Simulation summary

WCr4Al [No. 216]
functional: hybrid DFT (HSE06)
near-Fermi-level density of states (DOS, window half-width ≈ 0.4 eV): 0.386 states/eV per atom

LaSc2Ni [No. 123]
functional: DFT (r2SCAN)
unit-cell parameter a: 3.263 Å
cell length c: 8.583 Å

KCNSe(010) slab [No. 57], t_film = 16.7 Å
functional: DFT (r2SCAN)
computed electronic band gap: 4.2 eV

Ba3AlInO6 [No. 63]
functional: hybrid DFT (HSE06)
computed electronic band gap: 2.6 eV

Au4In [No. 12], neutral In-site vacancy, 30 atoms per supercell
functional: hybrid DFT (HSE06)
near-Fermi-level density of states (DOS, window half-width ≈ 0.4 eV): 0.266 states/eV per atom

NiCu3 [No. 139], Co substituting for Ni, 1 out of 8
functional: DFT (r2SCAN)
unit-cell parameter a: 3.575 Å
cell length c: 7.000 Å
doped-site bond distance d_avg, averaged over the 12 nearest neighbours: 2.522 Å
relative change in mean atomic volume: 0.484 %

Cd2Zn2SSe3 [No. 38], Ga substituting for Cd, 1 out of 8
functional: DFT (PBEsol)
substitution energy: 0.9 eV

Li2InGaTe4 [No. 82], neutral Li-on-In antisite defect, 40 atoms per supercell
functional: DFT (r2SCAN)
average outward movement of the atoms coordinating the defect site: -0.056 Å
largest displacement of a host atom: 0.071 Å

AgRhF4 [No. 65]
functional: r²SCAN+rVV10
unit-cell parameter a: 7.441 Å
unit-cell parameter b: 7.481 Å
cell length c: 3.102 Å

Mg2Rh2Si [No. 127], neutral Mg-on-Si antisite defect, 40 atoms per supercell
functional: DFT (r2SCAN)
near-Fermi-level density of states (DOS, window half-width ≈ 0.4 eV): 0.344 states/eV per atom

hafnon (HfSiO4), Sn substituting for Hf, 1 out of 6
functional: TM
substitution energy: 6.3 eV

tetragonal WO3 [P4/ncc], Hf substituting for W, 1 in 8
functional: DFT (PBEsol)
remark: doubtful
substitution energy: 0.2 eV

Au3Sb2(010) slab [No. 72], t_film = 11.3 Å
functional: hybrid DFT (HSE06)
E_vac − E_F: 4.9 eV

NbPtGe [P-6m2], neutral Ge-on-Nb antisite, 36-atom cell, from the pure elements
functional: PET-OMat-S (machine-learned potential)
formation energy: 1.1 eV

RbLiCrO4 [No. 159], neutral Cr-site vacancy, relative to the pure elements, supercell of 42 atoms
functional: DFT (PBEsol)
formation energy: 14.9 eV

ZrNi3Ge2Si2 [No. 6], neutral Ni-on-Zr antisite defect, relative to the pure elements, supercell of 32 atoms
functional: DFT (PBEsol)
formation energy: 1.8 eV

Sc2Ni6Si [C2/m], (001) surface, 10.7 Å film
functional: DFT (PBEsol)
surface formation energy: 1.9 J/m^2

MgIn4Ga4(001) slab [No. 139], t_film = 9.4 Å
functional: GAM
remark: doubtful: it includes the strain energy of another functional's geometry
surface formation energy: 0.4 J/m^2

Mg2HgZnSe4 [No. 121]
functional: GW (G0W0@r²SCAN)
computed width of the largest electronic gap close to E_F: 2.157 eV
computed electronic gap between occupied and empty levels: 2.157 eV

Mg2La3Al7 [R-3m], In substituting for Al (7-fold site), 1 in 28
functional: hybrid DFT (HSE06)
near-Fermi-level density of states (DOS, window half-width ≈ 0.4 eV): 0.327 states/eV per atom

Nb4W3, (0001) slab, ~13 Å thick ({111} of the parent cubic lattice), outermost W replaced by Cr
functional: DFT (r2SCAN)
E_vac − E_F: 4.2 eV

Pd4Si [P4/nbm]
functional: HISS
near-Fermi-level density of states (DOS, window half-width ≈ 0.2 eV): 0.296 states/eV per atom

Sn2Pt2S5Se3 [No. 156], Al substituting for Pt (next to 6 S), 1 out of 6
functional: HSE06+D3(BJ)
computed width of the largest electronic gap close to E_F: 0.601 eV
computed electronic gap between occupied and empty levels: 0.000 eV

Zr4P3S [No. 166], Hf substituting for Zr (next to 6 P), 1 out of 16
functional: DFT (r2SCAN)
remark: doubtful: the cells may differ in a second way, such as a distortion that only some of them made, so their differences needn't come from the stated change
near-Fermi-level density of states (DOS, window half-width ≈ 0.4 eV): 0.411 states/eV per atom